First-principles data

Within r²SCAN+rVV10, CaMnSi (P4/nmm) is found to have a density of 3.32 g/cm³, an energy above the convex hull of competing phases of -55 meV/atom and a cohesive energy of 4.03 eV atom⁻¹.
NiCu6Zn8 (P-3m1) was studied in DFT (r2SCAN), where its net magnetic moment μ equals 0.0 μB/atom.
Within r²SCAN+rVV10, tetragonal As4CdMgSn2(211) surface (I-4) is found to have a surface energy per unit area of 0.8 J m-2.
Within r²SCAN+rVV10, CsSc5Hf2S12 (C2/m) is found to have a density of 3.61 g/cm³, an energy above the convex hull of competing phases of 1 meV/atom and a cohesive energy of 5.69 eV atom⁻¹.
rhombohedral Ag2Br8Cd3 (R-3m) was studied in r²SCAN+rVV10, where its density equals 5.39 g/cm³, its energy above the convex hull of competing phases equals 36 meV/atom and its cohesive energy equals 2.53 eV atom⁻¹.
cubic Cs2O12ReTa3 (P4332) was studied in hybrid DFT (HSE06), where its theoretical energy gap equals 3.8 eV.
monoclinic AlCaLi2LuMgN4 (Pc) was studied in hybrid DFT (HSE06), where its theoretical energy gap equals 2.0 eV.
Within DFT (r2SCAN), monoclinic LaO24Sb2W4Y5(001) surface (P2) (remark: perhaps lowered by a distortion) is found to have a surface energy per unit area of 0.9 J m-2.
monoclinic AlPt2Sr2 (C2/c) was studied in DFT (r2SCAN), where its density equals 8.28 g/cm³, its energy above the convex hull of competing phases equals -22 meV/atom, its cohesive energy equals 4.68 eV atom⁻¹ and its density of states at the Fermi level equals 0.27 per eV per atom.
The (103) surface of La3CTe (Pnma) was studied in DFT-PBEsol, where its WF equals 2.8 eV.
Within DFT (r2SCAN), tetragonal Ba3Mo2O7 (I4/mmm) is found to have a density of 6.68 g/cm³, an energy above the convex hull of competing phases of -5 meV/atom and a cohesive energy of 5.79 eV atom⁻¹.
Within r²SCAN+rVV10, orthorhombic KO5Sc3 (Cmcm) is found to have a B0 of 134 GPa.
Within DFT (r2SCAN), tetragonal BaLaSSbSc2SiTh (P4/nmm) (remark: the magnetic order is undecided) is found to have a maximum local magnetic moment of 0.43 Bohr magnetons, a Js of 0.11 T, a Fermi-level spin polarization magnitude of 29 % and a ferromagnetic stabilization energy relative to the lowest competing magnetic order of 1.7 meV per magnetic atom.
Within DFT (r2SCAN), orthorhombic MnPTi (Pnma) is found to have a density of 5.73 g/cm³, an energy above the convex hull of competing phases of -90 meV/atom, a cohesive energy of 4.83 eV atom⁻¹ and a density of states at the Fermi level of 0.21 per eV per atom.
Within DFT (r2SCAN), Hg4B6O13 (I-43m) is found to have a net magnetic moment μ of 0.0 μB/atom.
Within r²SCAN+U, Li4Mn2TiSnO8 (P4122) is found to have a B0 of 103 GPa.
Within DFT (r2SCAN), orthorhombic NbSi2 (Cmcm) is found to have a formation enthalpy of -0.4 eV atom⁻¹. Experiment gives NbSi2 (P6222) a formation enthalpy of -32.1 kcal/mol (298 K).
Within r²SCAN+rVV10, orthorhombic IInPb2Te2(001) surface (Cmcm) is found to have a surface energy per unit area of 0.3 J m-2.
orthorhombic Cs2Te (Pnma) was studied in DFT (r2SCAN), where its ε∞ (r2SCAN) equals 4.09.
Within DFT (r2SCAN), the (110) surface of La11Rh4In9 (Cmmm) is found to have a WF of 2.8 eV.
beta-GaTe was studied in the study of doping limits (r²SCAN+rVV10, against HSE06's band edges), where its p-type Fermi-level pinning energy above the valence-band maximum equals -1.15 eV.
Within DFT (r2SCAN), Sr2Bi (I-42d) is found to have a density of 4.95 g/cm³, an energy above the convex hull of competing phases of 74 meV/atom and a cohesive energy of 2.85 eV atom⁻¹. Measurements on Sr2Bi (La2Sb type, I4/mmm) find a density of 5.75 g/cm³ (X-ray diffraction).
A H_i center in monoclinic Ca5La2O24Ti8 (Pm) was studied in a hydrogen-like model (on r²SCAN's band mass) (remark: a hydrogen-like estimate), where its donor ionization energy ΔED from the conduction band edge equals 0.00 eV and its min(ET − EV, EC − ET) for the deepest defect level equals 0.00 eV.
orthorhombic CSi (Pbam) was studied in DFT (r2SCAN), where its formation enthalpy equals -0.3 eV atom⁻¹. As measured, CSi (phase not stated) has a formation enthalpy of -66.2 kJ/mol (298 K).